Computed values

[r2SCAN+rVV10] Pb2BiAsTe2 [C2/c, No. 15]: net magnetic moment = 0.00 μB per atom
[DFT-HSE06] Ba2Zn2ClF7 [P21/m, No. 11]: net magnetic moment = 0.00 μB per atom
[r2SCAN+rVV10] Sr6Sn2O (strontium tin oxide) [P21/c, No. 14]: net magnetic moment = 0.00 μB per atom
[DFT-HSE06] LiNiNbO4 (lithium nickel niobium oxide) [P4322, No. 95] (remark: the magnetic order is undecided): net magnetic moment = 0.29 μB per atom
[r2SCAN+rVV10] HgAu2GeTe2Se2 [C2, No. 5]: net magnetic moment = 0.00 μB per atom
[r2SCAN+rVV10] La2N2S [C2/c, No. 15]: net magnetic moment = 0.00 μB per atom
[DFT-r2SCAN] KCdGe [P21/c]: net magnetic moment = 0.00 μB per atom
[DFT-HSE06] calcium ferrite-type CaAl2O4: net magnetic moment = 0.00 μB per atom
[r2SCAN+rVV10] In5SnSb3Te [P1, No. 1]: net magnetic moment = 0.00 μB per atom
[DFT-r2SCAN] TiTaRe2 intermetallic [Fm-3m, No. 225]: net magnetic moment = 0.00 μB per atom
[DFT-r2SCAN] Dy3OsSi3 (dysprosium osmium silicide) [C2/m, No. 12] (remark: 4f moments left out; the magnetic order is undecided): net magnetic moment = 0.07 μB per atom
[DFT-r2SCAN] KWBr6 (potassium tungsten bromide) [Cm, No. 8] (remark: the magnetic order is undecided): net magnetic moment = 0.00 μB per atom
[DFT-r2SCAN] LaMgCu2 intermetallic [P63/mmc, No. 194]: net magnetic moment = 0.00 μB per atom
[r2SCAN+rVV10] Fe2Ga2S5 (iron gallium sulfide) [P-3m1, No. 164]: net magnetic moment = 0.00 μB per atom
[DFT-r2SCAN] Mg2In5 intermetallic [C2/c, No. 15]: net magnetic moment = 0.00 μB per atom
[DFT-r2SCAN] Mn3GaAl2 intermetallic [Cmmm, No. 65]: net magnetic moment = 0.00 μB per atom
[DFT-r2SCAN] CaDyNi4P4 (calcium dysprosium nickel phosphide) [P4/mmm, No. 123] (remark: 4f moments left out): net magnetic moment = 0.00 μB per atom
[DFT-r2SCAN] dihafnium silicide [I4/mcm, No. 140]: net magnetic moment = 0.00 μB per atom
[DFT (LDA)] pyrite-type zinc diselenide [Pa-3, No. 205]: net magnetic moment = 0.00 μB per atom
[r2SCANh] Ag24TaP7Se32 [Cm]: net magnetic moment = 0.00 μB per atom
[DFT-PBEsol] CaPd2Ag [I4/mmm]: net magnetic moment = 0.00 μB per atom
[DFT-r2SCAN] Dy2SbSe [Pmmn, No. 59] (remark: 4f moments left out): net magnetic moment = 0.00 μB per atom
[r2SCAN+rVV10] InGaAsP [R3m, No. 160]: net magnetic moment = 0.00 μB per atom
[DFT-HSE06] Hf7TiO16 [P1]: net magnetic moment = 0.00 μB per atom